Crystal & System & Method & Remark & Result \\
\hline
atomic N adsorbed on GaAs(100)-(2×2), ending in As-S pairs & coverage 0.78 per nm² & r²SCAN+rVV10 & not checked against measurements & E_ad (negative values indicate attraction to the surface) -3.85 eV; adsorption energy per half N₂ molecule consumed, free N₂ as reference 0.94 eV \\
CF₂ adsorbate on NH₂-modified α-cristobalite SiO₂(101) (NH₂: 4.9 nm⁻²) & molecularly adsorbed at 0.61 per nm² & r²SCAN+rVV10 & not checked against measurements; the surface is metastable, as it has a lower form; at best metastable, as a reacted form is lower in r2SCAN+rVV10 & E_ad (negative values indicate attraction to the surface) -0.61 eV \\